Computed values

| Compound | System | Theory | Remark | Result |
|---|---|---|---|---|
| bare (110)-oriented molybdenum surface | surface Mo atom (bonded to H and 10 Mo; level with the adsorbate-free surface's top heavy atom; one of 2 alike) beside reacted HF (split into F (on Mo) and H (on Mo)), coverage 0.89 × 10¹⁴ cm⁻² | r²SCAN ΔSCF on r²SCAN+rVV10 geometries | its lab check passed, but had no case like this; other products may be lower | Mo 3d5/2 binding energy (referenced to the Fermi level, calibrated to one measured line) 227.76 eV; E_B(Mo 3d5/2) − E_B(substrate Mo 3d5/2) -0.14 eV; initial-state term of ΔE_B(Mo 3d5/2) relative to the substrate line -0.05 eV; Mo 3d5/2 final-state shift vs. the substrate line -0.09 eV |
| amorphous HfO2 with 6.7 OH per nm² | Mo atom (bonded to O and 4 Cl, and to O of the surface) of intact adsorbed MoOCl4, coverage 0.84 per nm² | r²SCAN ΔSCF on r²SCAN+rVV10 geometries | its lab check passed, but had no case like this; one small patch, and a learned potential made the glass; its calibration, in a metal, may not carry over; at best metastable, as a reacted form is lower; a bond of the surface opens; less sure, as electrons probably drifted into a level that the hole pulls down; functionals disagree widely; less sure for a transition metal in a compound | E_B(Mo 3d5/2) (adsorbate-free surface E_vac = 0, calibrated to one experimental line) 237.42 eV |
| bare Al(111) | Mo atom (in Cl2MoO2; bonded to 2 Cl and 2 O, and to 3 Al of the surface) of reacted MoO2Cl2 (split into ClMo (on Al), 2 × O (on Al) and Cl (on Al)), coverage 0.91 per nm² | r²SCAN ΔSCF on r²SCAN+rVV10 geometries | its lab check passed, but had no case like this; its calibration, in a metal, may not carry over; other products may be lower; less sure for a transition metal in a compound | Mo 3d5/2 binding energy (referenced to the Fermi level, calibrated to one measured line) 227.54 eV |
| bare InP(110) | Mo atom (in ClMoO2; bonded to 2 O and Cl, and to P of the surface) of the adsorbed product of the step MoO2Cl2 → MoO2Cl* + Cl*, coverage 0.68 per nm² | r²SCAN ΔSCF on r²SCAN+rVV10 geometries | its lab check passed, but had no case like this; its calibration, in a metal, may not carry over; the product may have lower forms; less sure, as electrons probably drifted into a level that the hole pulls down; functionals disagree widely; less sure for a transition metal in a compound | E_B(Mo 3d5/2) (adsorbate-free surface E_vac = 0, calibrated to one experimental line) 235.95 eV |
| clean NiAl(110) | Mo atom (in Cl3MoO; bonded to O and 3 Cl, and to Ni and Al of the surface) of reacted MoOCl4 (split into Cl3MoO (on Al and Ni) and Cl (on Al and Ni)), coverage 1.08 × 10¹⁴ cm⁻² | PBEsol ΔSCF on r²SCAN+rVV10 geometries | its lab check passed, but had no case like this; its calibration, in a metal, may not carry over; other products may be lower; less sure for a transition metal in a compound | Mo 3d5/2 binding energy (referenced to the Fermi level, calibrated to one measured line) 228.81 eV |
| monoclinic HfO2(010) between Mo(110) electrodes | Mo atom (bonded to 2 O at 2.18 to 2.24 Å and 8 Mo at 2.64 to 3.22 Å; in the electrode's outer plane) in a stack | r²SCAN ΔSCF | atoms' shifts narrowly missed their lab check; one small model of the interface | Mo 3d5/2 binding energy relative to the Fermi level, calibrated to one measured line 228.26 eV; Mo 3d CLS vs. mean BE inside the electrode 0.13 eV |
| bare C54-TiSi2(001) | Mo atom (bonded to 6 F, and to 2 Si of the surface) of intact adsorbed MoF6, coverage 0.64 per nm² | PBEsol ΔSCF on r²SCAN+rVV10 geometries | its lab check passed, but had no case like this; the thin slab distorts; the surface is metastable, as it has a lower form; partly dissociated, with a bond stretched by over 18%; its calibration, in a metal, may not carry over; at best metastable, as a reacted form is lower; a bond of the surface opens; less sure for a transition metal in a compound | Mo 3d5/2 binding energy (referenced to the Fermi level, calibrated to one measured line) 229.11 eV |
| bare (111)-oriented iridium surface | Mo atom (bonded to O and 4 Cl, and to 2 Ir of the surface) of intact adsorbed MoOCl4, coverage 0.98 × 10¹⁴ cm⁻² | r²SCAN ΔSCF on r²SCAN+rVV10 geometries | its lab check passed, but had no case like this; partly dissociated, with a bond stretched by over 18%; its calibration, in a metal, may not carry over; at best metastable, as a reacted form is lower; less sure for a transition metal in a compound | Mo 3d5/2 binding energy (referenced to the Fermi level, calibrated to one measured line) 229.37 eV |
| bare (111)-oriented copper surface | Mo atom (bonded to O and 4 Cl, and to Cu of the surface) of intact adsorbed MoOCl4, coverage 1.14 × 10¹⁴ cm⁻² | r²SCAN ΔSCF on r²SCAN+rVV10 geometries | its lab check passed, but had no case like this; its calibration, in a metal, may not carry over; at best metastable, as a reacted form is lower; less sure for a transition metal in a compound | Mo 3d5/2 binding energy (referenced to the Fermi level, calibrated to one measured line) 229.54 eV |